Calculated properties

HSE06 hybrid DFT predicts that vanadium (V, which isn't a vacancy) on Ga's site in GaAlSb2 [P-4m2] (an ordered alloy) has a nearest-neighbor V-Sb distance (charge state -1) of 2.71 Å and a V displacement from the ideal lattice site, charge state -1 of 0.18 Å.